DFT results

r²SCAN+rVV10 predicts that a shorted capacitor of polar (Pca21) Hf0.5Zr0.5O2 (001) between Mo(110) electrodes (8 cation planes thick, ordered alloy, bcc Mo strained to fit the film, abrupt single-domain model, polarization counted from cubic fluorite, polarized from bottom to top, with one added O atom between cation planes 4 and 5 from the bottom, one per 79 Å², neutral cell, planes counted from the interface that the polarization points away from) (remark: not checked against measurements) has a mean net Bader charge on the cations of cation layer 7 of 2.66 e and a mean net Bader charge on the cations of cation layer 8 of 2.27 e.